Calculated properties

[harmonic transition-state theory on RPBE//rev-vdW-DF2] reaction Ru(C2H5)Cp(CO)2* → Ru(cyclo[CCHCHCHCH])(C2H5)(CO)2* + H* on Ru(0001) precovered with 3.1 C2H5 per nm², 1.59 nm² cell (remark: may be too fast, as any rise to the separated fragments isn't counted): log₁₀ of the reaction probability per gas-surface collision at 300 °C, without blocking by the layer = -15.7
[harmonic transition-state theory on rev-vdW-DF2] reaction Mo((CH3)3CN)2(N(CH3)2)2* → Mo((CH3)3CN)2(N(CH3)2)* + N(CH3)2* on Mo(110) precovered with 1.1 (CH3)3CN per nm², 1.75 nm² cell (remark: this method missed its lab check on clean surfaces' barriers; the barrier may be far too high, as the top wasn't joined to the reactant; no saddle, as the path falls straight to the products; may be too fast, as any rise to the separated fragments isn't counted): log₁₀ of the reaction probability per gas-surface collision at 300 °C, without blocking by the layer = 0.0